When MoGe₃P₅ (P-3m1) is calculated with r2SCAN+rVV10, the E_form is -0.15 eV per atom.

When Cr₂SiBi (P-1) is calculated with r2SCAN+rVV10, the E_form is -0.07 eV per atom.

We ran r2SCAN on YFe₂Ge₂ (I4/mmm) and found that its E_form is -0.47 eV per atom.

We ran r2SCAN+U on Sr₃Fe₄O₉ (Im-3) and found that its E_form is -2.24 eV per atom.

When TiRu₂P₃ (Pnma) (nonmagnetic calculation) is calculated with r2SCAN+rVV10, the E_form is -0.81 eV per atom.

We ran r2SCAN on Ag₃ScGeO₅ (C2/m) and found that its E_form is -1.55 eV per atom.

We ran r2SCAN+rVV10 on TbInZrS5 (C2/m) and found that its E_form is -1.66 eV per atom.

We ran r2SCAN+rVV10 on Bi2Cu2O5 (Iba2) and found that its E_form is -1.08 eV per atom.